At the GGA-PBE level, wurtzite ZnSe (P6₃mc) shows an E_f of -0.7 eV atom⁻¹. Experimentally, ZnSe (F-43m) has a formation enthalpy of -163 kJ/mol, or -0.8447 eV/atom (298 K).